At the DFT-r2SCAN level, magnesium orthoarsenate (Mg₃(AsO₄)₂) (P2₁/c, monoclinic) shows a Mg rms displacement from equilibrium along a, ⟨u_a²⟩^(1/2), at 298 K of 0.082 Å, an rms displacement of Mg along the b axis at 298 K of 0.078 Å, a square root of the c-axis mean-square displacement (MSD) of Mg at 298 K of 0.086 Å, an As rms displacement from equilibrium along a, ⟨u_a²⟩^(1/2), at 298 K of 0.066 Å, an rms displacement of As along the b axis at 298 K of 0.072 Å and a square root of the c-axis mean-square displacement (MSD) of As at 298 K of 0.075 Å.
According to DFT-r2SCAN, La₃WO₆Cl₃ (P6₃/m, hexagonal) has a square root of the c-axis mean-square displacement (MSD) of La at 298 K of 0.073 Å, a La RMS displacement ⊥ c at 298 K of 0.074 Å, a square root of the c-axis mean-square displacement (MSD) of W at 298 K of 0.058 Å, a W RMS displacement ⊥ c at 298 K of 0.059 Å, a square root of the c-axis mean-square displacement (MSD) of O at 298 K of 0.079 Å and an O RMS displacement ⊥ c at 298 K of 0.083 Å.
At the r2SCAN+U level, Mg2TaMoO6 (R3) shows a square root of the c-axis mean-square displacement (MSD) of Mg at 298 K of 0.078 Å, a Mg RMS displacement ⊥ c at 298 K of 0.072 Å, a square root of the c-axis mean-square displacement (MSD) of Ta at 298 K of 0.054 Å, a Ta RMS displacement ⊥ c at 298 K of 0.054 Å, a square root of the c-axis mean-square displacement (MSD) of Mo at 298 K of 0.054 Å and a Mo RMS displacement ⊥ c at 298 K of 0.053 Å.
According to DFT-r2SCAN, Cu₂Cr₃SnS₈ (R3̄m, rhombohedral) has a square root of the c-axis mean-square displacement (MSD) of Cu at 298 K of 0.093 Å, a Cu RMS displacement ⊥ c at 298 K of 0.098 Å, a square root of the c-axis mean-square displacement (MSD) of Cr at 298 K of 0.076 Å, a Cr RMS displacement ⊥ c at 298 K of 0.078 Å, a square root of the c-axis mean-square displacement (MSD) of Sn at 298 K of 0.074 Å and a Sn RMS displacement ⊥ c at 298 K of 0.088 Å.